Simulation summary

At the r2SCAN+rVV10 level, a free-standing (101) slab of tetragonal (P42/nmc) ZrO2 with 5 cation layers (planes indexed in a 3.6 × 3.6 × 5.2 Å lattice, strained by -3% along both in-plane axes, bare surfaces) (remark: not checked against measurements) shows an eff. coordination no., cation layer 1 from the surface, avg. of both faces of 6.5, an eff. coordination no., cation layer 2 from the surface, avg. of both faces of 7.2 and an eff. coordination no., cation layer 3 from the surface, avg. of both faces of 7.0.
At the r2SCAN+rVV10 level, a substrate-free HfO2 film 6 cation layers thick, cut parallel to the (001) plane of the monoclinic P21/c crystal (peroxide-type oxygen adsorption on both sides, 1 O per side per 26 Å² cell) (remark: not checked against measurements) shows an eff. coordination no., cation layer 1 from the surface, avg. of both faces of 5.9, an eff. coordination no., cation layer 2 from the surface, avg. of both faces of 6.7 and an eff. coordination no., cation layer 3 from the surface, avg. of both faces of 6.7.
At the r2SCAN+rVV10 level, a substrate-free Hf0.5Zr0.5O2 film 8 cation layers thick, cut parallel to the (-101) plane of the monoclinic P21/c crystal (ordering: alternating Hf/Zr planes, surface substitution: O → 2 Cl, substitutions per face per cell: 1, cell area: 35 Å²) (remark: not checked against measurements) shows an eff. coordination no., cation layer 1 from the surface, avg. of both faces of 5.8, an eff. coordination no., cation layer 2 from the surface, avg. of both faces of 6.7, an eff. coordination no., cation layer 3 from the surface, avg. of both faces of 6.7 and an eff. coordination no., cation layer 4 from the surface, avg. of both faces of 6.8.